Simulation summary

Formula & Space group & Case & Functional & Remark & Result \\
\hline
amorphous InGaZnO4 (cooled at 270 K/ps) & - & O atom (bonded to 2 Ga and 1 Zn; 2.28 Å from the defect) at an O vacancy holding one H (charge -1; as H on metal; the missing O was bonded to 2 In, 1 Ga and 1 Zn; nearest metals In at 1.9 Å, Ga at 1.9 Å, Zn at 2.0 Å, In at 2.7 Å and Ga at 3.6 Å) & DFT (r2SCAN) & such values missed their lab check; a learned potential made the glass; it may ionize in a larger cell; metals trap two of the electrons, and in HSE06 such forms are almost never as stable as charge +1; the sign means little, as η is near 1 & ¹⁷O NMR quadrupolar coupling parameter C_Q 4.66 MHz; asymmetry ηQ of the quadrupole coupling tensor 0.94 \\
amorphous 2:1:3 indium-gallium-zinc oxide & - & Zn atom (neighbours O at 1.92, 1.99 and 2.00 Å; nearest metal Zn at 2.80 Å; 3.41 Å from the defect) at an O vacancy (charge +2; the missing O was bonded to 2 In, 1 Ga and 1 Zn; nearest metals In at 2.2 Å, Ga at 2.3 Å, In at 2.3 Å, Zn at 2.9 Å and Zn at 3.4 Å) & DFT (r2SCAN) & not checked against measurements; a learned potential made the glass; includes a lasting rearrangement of the glass; without the cell's charged background, about 0.2 eV higher per unit of positive charge; with the core hole its sign may differ & initial-state Zn 1s core-level binding energy shift relative to the Zn average in the defect-free film 0.55 eV; change in the atom's initial-state Zn 1s binding energy on introducing the defect 0.43 eV \\
the fourth transition state in the aqueous cleavage of the Si-N bond of Si(NH2)2(OH)-NHSiH3 (a cluster model of silicon nitride) by HF with acetic acid & - & 3 further explicit waters, etchant at 1 mol/L, its parts already together, associative path; at this point: 2 H transfers & B3LYP-D4/C-PCM & - & Si–N_LG distance (LG: leaving group) 1.848 Å; imag. freq. (abs. value) 1131 cm^-1 \\
zinc-blende CdS & F-43m & W on Cd's site & DD-RSH-CAM & spin-orbit coupling matters here, and is left out; less sure for a partly filled d or f shell & E(+2/+1) - E_VBM 2.07 eV; E_CBM - E(+2/+1) 0.61 eV \\
monoclinic HfO2(010) between TiN(001) electrodes with 7.5 more O per nm² & - & N atom (bonded to 6 Ti at 2.07 to 2.25 Å; 4.4 Å into the electrode from the electrode's outer plane) in a stack & LAK ΔSCF on r2SCAN geometries & atoms' shifts narrowly missed their lab check; one small model of the interface & N 1s binding energy relative to the Fermi level, calibrated to one measured line 396.98 eV; N 1s binding energy shift relative to the average peak position in the electrode interior -0.02 eV \\
gas-phase protolysis Ru(EtCp)2 + HCOOH → Ru(EtCp)(HCOO) + EtCpH & - & EtCpH: 1-ethylcyclopentadiene & transition-state theory with Eckart tunneling on PBE0-D3(BJ)//ωB97X-D3(BJ) & the same calculation in ωB97M-V missed its lab check on rates & log10 of the bimolecular rate constant in cm³/(molecule·s) at 100 °C (high-pressure limit) -38.9; log10 of the bimolecular rate constant in cm³/(molecule·s) at 200 °C (high-pressure limit) -33.8; log10 of the bimolecular rate constant in cm³/(molecule·s) at 300 °C (high-pressure limit) -30.4; log10 of the bimolecular rate constant in cm³/(molecule·s) at 400 °C (high-pressure limit) -28.0 \\
the asymmetric 39° grain boundary (2 -1 2)/(3 -7 14) in C11b MoSi2 & - & - & LAK + Landauer transport & the same calculation in r2SCAN missed its lab check on pure metals' clean boundaries; a lower structure may exist; a form of nearly equal energy has another resistance; sensitive to the cell, as the crystal has few channels & RA product 24.2 fΩ m²; average electron reflection coefficient, incident from the (2 -1 2) grain 72.9 %; average electron reflection coefficient, incident from the (3 -7 14) grain 74.6 %; ballistic Landauer conductance per unit area 0.03042 ×10¹⁵ S/m² \\
Pca2_1 HfO2 (011) slab in vacuum (8 cation layers) & - & c-axis polarization, per 37 Å² cell: 1 extra F⁻ on the positive side, 1 extra H⁺ on the negative side & r2SCAN on r2SCAN+rVV10 geometries & not checked against measurements; rough, as the bare film leaves this phase & ΔE_rxn per pair of charges added to the faces (clean-slab reference, HF consumed, exothermic if negative) -1.800 eV \\
amorphous In-Ga-Zn oxide (In:Ga:Zn = 2:1:1) & - & O atom (bonded to 1 In, 1 Ga and 1 Zn at 1.82 to 2.15 Å), defect-free, quenched sample 1 & HSE06 on r2SCAN geometries & such values missed their lab check; a learned potential made the glass & ¹⁷O NMR quadrupolar coupling parameter C_Q 3.94 MHz \\
TiN(111), with a full layer of O in the places of the next N, and H on one O in three, carrying the product of O-H* + MoO2Cl2 → O-MoO2Cl* + HCl & - & H2 adsorbed, in-plane cell area 0.93 nm² & r2SCAN+rVV10 & includes a surface proton's move & shortest adsorbate–surface H–Mo distance (H of the adsorbate, Mo of the surface) 2.41 Å; net Bader charge of the adsorbed molecule 0.03 e \\
Si3H8 adsorbate on Si-terminated RhSi(011) with the MnP structure (lattice axes b < a < c) & - & - & RPBE//rev-vdW-DF2 & the same calculation in rev-vdW-DF2 missed its lab check; some starts fell apart, so it may be short-lived & surface binding energy of the adsorbate, Eb (negative if bound) 0.18 eV; formation energy (reference species: SiH4(g), H2(g)) 0.38 eV \\
wurtzite Al0.75Sc0.25N with Zr on 6.25% of the cation sites and compensating vacancies on 2.08% of the cation sites & - & (0001) film at -3% biaxial strain, one quasi-random Al32Sc12Zr3N48 cell & r2SCAN+rVV10 & - & mean Z* of N normal to the c axis -2.76 e; mean Z*33 of N (3 ∥ c) -2.92 e \\
adsorbed CH on the (10-15) surface of ruthenium & - & slab cell with a surface area of 1.35 nm² & RPBE//rev-vdW-DF2 & - & mean reaction energy per adsorbate for forming the adlayer from CH4(g) and H2(g), at 0.7 nm⁻² 0.87 eV; mean reaction energy per adsorbate for forming the adlayer from CH4(g) and H2(g), at 3.0 nm⁻² 0.82 eV; mean reaction energy per adsorbate for forming the adlayer from CH4(g) and H2(g), at 5.9 nm⁻² 0.99 eV; mean reaction energy per adsorbate for forming the adlayer from CH4(g) and H2(g), at 8.9 nm⁻² 1.11 eV; mean reaction energy per adsorbate for forming the adlayer from CH4(g) and H2(g), at 11.8 nm⁻² 1.19 eV; mean reaction energy per adsorbate for forming the adlayer from CH4(g) and H2(g), at 12.6 nm⁻² 1.30 eV \\
gas-phase reaction FeCp(SiH3)(CO)2 → Fe(SiH3)(CO)2 + Cp & - & - & r2SCAN-D4//PBE0-D3(BJ) & not checked against measurements; a ground state's spin is unsure & bond dissociation enthalpy at 298 K 423.7 kJ/mol \\
Rh(111) (clean surface) & - & adsorbed product of the step MoCl5 → MoCl4* + Cl*, θ = 1.01 nm⁻² & r2SCAN on r2SCAN+rVV10 geometries & the product may have lower forms & work function after adsorption 4.99 eV \\
gas-phase reaction Al(CH3CH2CH2CH2)(CH3)2 → Al(C2H5)(CH3)2 + C2H4 & - & - & rev-vdW-DF2//PBE0-D3(BJ) & not checked against measurements & ΔrH(298 K) 100.2 kJ/mol \\
H3PO4-mediated Si–N bond cleavage in the Si(NH2)F2-NHSiH3 cluster model of SiN_x in water & - & associative pathway, 3 additional explicit waters, etchant concentration 1 mol/L & PBE0-D3(BJ)/SMD//B3LYP-D4 & this method missed its lab check; in ωB97M-V/SMD it lies below a neighboring minimum, so is no barrier from that side & TS3 free energy referenced to the free reactants (H transfer, 25 °C) -20.4 kJ/mol; Gibbs energy ΔG of the 2-fold H-transfer transition state TS4 referenced to the separate reactants at 25 °C -55.1 kJ/mol \\
amorphous SiO2 of ordinary density, built by bond switching & - & reaction Si-O + NH3 → Si-NH2 + H-O of one molecule with one Si-O bond, at one 1.63 Å bond picked for a low transition state, with the attacked Si bonded to 4 O, and the leaving O to 2 Si at an angle of 131° to the bond & r2SCAN+rVV10 & not checked against measurements; the glass is a bond-switching model & energy of the pre-reaction complex relative to the gas-phase molecule and the bare glass -0.56 eV \\
adlayer of atomic Si on Si-terminated PtSi(011) (axes b < a < c) & - & slab cell with a surface area of 1.58 nm² & r2SCAN+rVV10//rev-vdW-DF2 & not checked against measurements & mean reaction energy per adsorbate for forming the adlayer from SiH4(g) and H2(g), at 0.6 nm⁻² 0.05 eV; mean reaction energy per adsorbate for forming the adlayer from SiH4(g) and H2(g), at 10.1 nm⁻² -0.10 eV; mean reaction energy per adsorbate for forming the adlayer from SiH4(g) and H2(g), at 12.7 nm⁻² -0.06 eV; mean reaction energy per adsorbate for forming the adlayer from SiH4(g) and H2(g), at 15.8 nm⁻² -0.04 eV \\
CoSi2 & Fm-3m & randomly distributed substitutional P on Si sites, 2.9 defects per 100 lattice sites, i.e. 4% of the Si sublattice, static lattice, directionally averaged & r2SCAN + Kubo-Greenwood on PBEsol geometries & not checked against measurements; the extrapolation to zero broadening is over 20% unsure & ρ_res 2.4 μΩ·cm; ρ_res/c (c = defect concentration) 0.83 μΩ cm per % of sites \\
Nb & Im-3m & substitutional B impurity (B_Nb) & RPBE + defect scattering theory & - & Δρ0/c in the dilute limit 5.67 μΩ cm per at.% \\
4H-SiC & - & O substitutional on C (O_C), 4H polytype, charge +1, spin 1/2, on the hexagonal site of C, about Cs symmetry, nucleus: Si with 3 C at 1.85 Å, with the most spin & DD-PBE0 on HSE06 geometries & - & Voronoi spin population of the atom 0.415 electrons \\
MgO & Fm-3m & vacancy of Mg, charge -1, spin 1/2, about C4v symmetry, nucleus: O with 5 Mg at 1.99 to 2.06 Å, 3.06 Å from the atom with the most spin, mean of 4 alike & r2SCAN on HSE06 geometries & HSE06, which gave the structure, may spread the hole too far; in a test radical the isotropic part was over 25% off the all-electron value & isotropic hyperfine interaction with the oxygen-17 nucleus -5.34 MHz; b(¹⁷O) in A∥ = a + 2b -7.87 MHz \\
amorphous In-Ga-Zn oxide (In:Ga:Zn = 2:1:2) & - & O atom (bonded to 1 In, 1 Ga and 2 Zn; 2.98 Å from the defect) at an O vacancy holding one H (charge +1; as H on metal; the missing O was bonded to 1 In, 1 Ga and 1 Zn; nearest metals Ga at 1.6 Å, Zn at 2.0 Å, In at 2.4 Å, Zn at 3.5 Å and Zn at 3.7 Å) & DFT (r2SCAN) & such values missed their lab check; a learned potential made the glass; the sign means little, as η is near 1 & ¹⁷O NMR quadrupolar coupling parameter C_Q 2.21 MHz; asymmetry ηQ of the quadrupole coupling tensor 1 \\